First-principles data

[rev-vdW-DF2] Si3H8* → SiH3SiH2SiH2* + H* on Br-precovered, Si-terminated tetragonal MoSi2(112) (6.5 Br/nm²), simulation cell of 1.24 nm² in the surface plane (remark: this method missed its lab check on clean surfaces' barriers; the surface itself rearranges; the layer has a lower arrangement that the search missed; the layer rearranges into a higher form than its reference, and a lower one may exist): transition-state energy relative to the adsorbed reactant = 1.11 eV
[PBEsol on r²SCAN+rVV10 geometries] short-circuited VN(111)/Zn0.67Mg0.33O(0001)/VN(111) capacitor with a wurtzite film and V-terminated electrodes, single-domain film of 8 cation layers, zigzag-chain ordering of the minority cation, NaCl-type VN coherently strained to the film (remark: the same calculation in HSE06 missed its lab check; an electrode reconstructed; an interface reacted; carriers spilled into the film in r2SCAN+rVV10, so barriers and fields reflect a pinned band edge, not the interface): n-type SBH (polarization away from the interface) = -1.22 eV, conduction-band offset from the electrode Fermi level (P toward the interface) = 0.11 eV, hole Schottky barrier height with polarization pointing away from the interface = 2.81 eV, hole barrier Φh at the interface with positive bound polarization charge = 1.48 eV
[HSE06] m-HfO2, La-on-Hf substitution complexed with an Y-on-Hf substitution, q = -1, S = 1/2, approximately C1 symmetry (remark: this charge is never the stable one): total spin population on the Hf atoms = -0.02 electrons, total spin population on the La atoms = 0.03 electrons, total spin population on the O atoms = 0.99 electrons, total spin population on the Y atoms = -0.01 electrons
[r²SCAN+rVV10] w-AlN:Fe with Fe at 4.17% of cation sites, cell relaxed to zero stress, single Al46Fe2N48 SQS, all units switched together via the layered hexagonal phase: average anion displacement during polarization switching, measured against the cations = 1.180 Å, effective anion charge averaged over the switching path = -2.97 e
[HSE06] bixbyite In2O3 (space group Ia-3), Mg on In's site next to a vacancy of In, on the In site with 6 O neighbours at a mean 2.18 Å and the In site with 6 O neighbours at a mean 2.19 Å, net spin 0 μB at charge -2 and 1 μB at charge -3, in a metastable form at charge -2 (remark: one charge is never the lowest (negative U); a lower electronic state was found; the pair isn't bound at some charges; from an extrapolated curve; such values missed their lab check): reorganisation energy λ for q = -3, starting at the q = -2 equilibrium geometry = 4.14 eV
[r²SCAN+rVV10] clean Pd(111), surface Pd atom (bonded to H and 9 Pd, and to 2 B of the adsorbate; 0.1 Å above the adsorbate-free surface's top heavy atom) beside reacted B2H6 (split into B2H5 (on Pd) and H (on Pd)), adsorption density 0.95 nm⁻² (remark: other products may be lower): d(Pd–H) = 1.89 Å, smallest bonded Pd–Pd distance = 2.77 Å, d_max(Pd–Pd) = 2.80 Å, Pd(surface)-B(adsorbate) bond distance = 2.16 Å
[HSE06-D3(BJ)//r²SCAN+rVV10] amorphous SiO2 with 2.1 OSiMe3 and 2.1 OH per nm², etch step (*O)3Si(OH) + HF(g) + H2O(g) → (*O)2SiF(OH) + *OH + H2O(g) (HF breaking the Si-O back bond, with H2O as the proton's relay), at the Si that starts bonded to O at 1.60, O at 1.61, O at 1.62 and O at 1.65 Å, whose 1.61 Å bond breaks, 1.45 nm² cell (remark: r2SCAN+rVV10 missed its lab check on barriers; a better way to the gas may need less; a higher saddle may lie on the way; a lower path may exist; one patch of a glass that a learned potential made; one site of one small amorphous model): overall energy barrier (largest increase from any state to a subsequent one, including desorption) = 1.97 eV
[r²SCAN+rVV10] ZnSnO3 in non-crystalline form, reaction Zn-O + H2 → Zn-H + H-O of one molecule with one Zn-O bond, one representative bond, r = 2.07 Å, attacked atom Zn (neighbors O ×4), leaving atom O (neighbors Zn ×3, Sn ×1, angles to the bond 80°/109°/125°) (remark: this method missed its lab check on reaction energies; a learned potential made the glass; other bonds change too; the search is unsure in glasses with a metal; reducing the cations instead may be far more favourable; the energy may include a settling of the glass): ΔEr with respect to the isolated gas molecule and the empty glass host (exothermic if < 0) = 1.56 eV
[r²SCAN] amorphous InGaZnO_x (In/Ga/Zn molar ratio 1/4/1), O atom (bonded to 1 In, 2 Ga and 1 Zn; 3.84 Å from the defect) at an O vacancy (charge +2; the missing O was bonded to 1 Ga and 2 Zn; nearest metals Ga at 2.2 Å, Zn at 2.4 Å, Zn at 2.6 Å, Ga at 3.2 Å and Ga at 3.5 Å) (remark: such values missed their lab check; a learned potential made the glass; includes a lasting rearrangement of the glass): ¹⁷O NMR quadrupolar coupling parameter C_Q = 3.02 MHz, electric field gradient asymmetry parameter = 0.63
[harmonic transition-state theory on rev-vdW-DF2] SiI3OCH(CH3)2* → CH3CH(CH3)O* + SiI3* on the Si/Ti-terminated C54-TiSi2(131) surface, indexed with a < b < c (remark: this method missed its lab check on barriers; it probably has a faster way to split): log10 kb (s⁻¹ per site, unit coverages) at 300 °C = 0.0, log10 of the reactive sticking coefficient at 300 °C = 0.0
[ωB97M-V//ωB97X-D3(BJ)] the gas-phase addition MoO2Br2 + H2S → MoO(OH)(SH)Br2 (remark: not checked against measurements): 298 K reaction enthalpy = 26.8 kJ mol⁻¹, Gibbs free energy change for the reaction at 100 °C and 1 bar = 82.8 kJ mol⁻¹, Gibbs free energy change for the reaction at 200 °C and 1 bar = 97.7 kJ mol⁻¹, Gibbs free energy change for the reaction at 300 °C and 1 bar = 112.4 kJ mol⁻¹, Gibbs free energy change for the reaction at 400 °C and 1 bar = 126.8 kJ mol⁻¹
[PBE0-D3(BJ)/SMD//B3LYP-D4] aqueous reaction Si(OH)3-NHSiH3 + H3PO4 + H3O⁺ (Si–N cleavage, silicon nitride cluster model), explicit solvation by 3 extra waters, 1 molar etchant in preassociated form, associative channel (remark: this method missed its lab check; ωB97M-V's Si-N barriers are far below those from measured etch rates): ΔG‡ at 25 °C (maximum rise in G from the reactants or any prior minimum) = 36.7 kJ mol⁻¹, decadic logarithm of the Eyring–Polanyi rate per bond in s⁻¹ at 25 °C with the pre-formed etchant complex at 1 mol dm⁻³ = 6.4